First-principles data

Calculations on the cadmium molybdenum nitride CdMoN2 (#186) with RPA@r2SCAN (remark: doubtful: it includes the strain energy of another functional's geometry) yield an enthalpy of formation of -0.05 eV per atom.
Calculations on Li2AgBiCl6 (R3) with PET-MAD-S 1.6+D3(BJ) (machine-learned potential) yield an enthalpy of formation of -1.47 eV per atom.